Simulation summary

Within Meep, on r2SCAN with the gap of HSE06, olivine-type Mg2SiSe4 is found to have a wire-grid extinction ratio at 193 nm of 32.9 dB and a wire-grid transmittance at 193 nm of 24 %.
Cu2CdGeS4 (space group I-42m) was studied in ensemble Monte Carlo (on r2SCAN's valleys corrected by HSE06), where its mean velocity of electrons over their first 50 nm at 100 kV/cm equals 2.79 10⁷ cm/s and its drift velocity of electrons at 100 kV/cm equals 0.90 10⁷ cm/s.
Within Boltzmann equation in r2SCAN+rVV10, the magnesium mercury telluride MgHg4Te5 (space group I-4m2) is found to have a mean width of the phonons, as a share of their frequency, at 300 K by the Boltzmann equation in r2SCAN of 9.86 %.
the manganese nickel silicide MnNiSi2 (space group P21/m) was studied in DFT-r2SCAN, where its shear modulus equals 83 GPa and its Young's modulus equals 209 GPa.
The (110) surface of Cu4CdZnSn2S8 (space group P-42m) was studied in DFT-r2SCAN (remark: may be polar), where its surface energy equals 0.5 J/m2.
the strontium oxide SrO3 (space group Aea2) was studied in r2SCANh, where its theoretical least direct gap equals 4.02 eV, its theoretical band gap with spin-orbit coupling equals 4.02 eV, its density equals 3.97 g/cm³ and its energy above competing phases equals 83 meV/atom.
the cesium mercury bromide CsHg2Br5 (space group P21/m) was studied in r2SCAN+rVV10, where its magnetic moment equals 0.0 μB/atom.
Within r2SCAN, from the elastic constants, LiTaTeO6 (space group R3) is found to have a longitudinal sound speed of a polycrystal of 6.33 km/s, a shear sound speed of a polycrystal of 4.03 km/s and a Debye temperature from the elastic constants of 576 K.
Within DFT-r2SCAN, the thallium zinc tin telluride Tl2ZnSnTe4 (space group I-42m) is found to have a volume of 33 Å³/atom.
a 1T-Li2NiO2(0001) slab was studied in r2SCAN+U, where its ionization potential equals 3.3 eV.
Ce(AsO4)F (space group Pnma) was studied in r2SCAN+rVV10, where its magnetic moment equals 0.0 μB/atom.
Within r2SCAN+rVV10, a Mg2GaSbN4(120) slab (space group Pmn21) is found to have a surface energy of 1.6 J/m2.
Ta5Re3 intermetallic (space group P4/mmm) was studied in DFT-r2SCAN, where its formation energy equals -0.4 eV/atom.
Within r2SCAN+rVV10, the (001) surface plane of cadmium tin selenide Cd2SnSe4 (space group I-4) is found to have a surface energy of 0.5 J/m2.
Within r2SCAN+rVV10, the (100) surface plane of zirconium tin sulfide ZrSnS3 (space group Pnma) is found to have a surface energy of 0.3 J/m2.
Within DFT-r2SCAN, the barium strontium oxide BaSrO2 (space group R-3m) is found to have a bulk modulus of 83 GPa.